Simulation summary

compound; system; method; remark; O 1s XPS binding energy shift (initial-state approximation) referenced to the mean of all O sites in the defect-free film [eV]; initial-state O 1s core-level binding energy shift relative to the same atom in the defect-free structure [eV]
amorphous InGaZnO4; "O atom (neighbours Ga at 1.88 Å (which has 4 O), Zn at 1.97 Å (4 O), In at 2.06 Å (4 O); 2.78 Å from the defect) at an O vacancy (charge +2; the missing O was bonded to 3 In and 1 Ga; nearest metals Ga at 2.1 Å, In at 2.3 Å, In at 2.4 Å, In at 2.5 Å and Zn at 3.1 Å)"; DFT (r2SCAN); "not checked against measurements; a learned potential made the glass; includes a lasting rearrangement of the glass; without the cell's charged background, about 0.2 eV higher per unit of positive charge; with the core hole its sign may differ"; 0.46; 0.73